Simulation summary

DFT (r2SCAN) run on YbAl2ThO6 in Pmn21 finished: formation energy = -3.52 eV per atom